formula; symmetry; theory; density of states at the Fermi level with spin-orbit coupling [per eV per atom]
Y3CuGa3Sn2; P-62m; r2SCAN meta-GGA; 0.35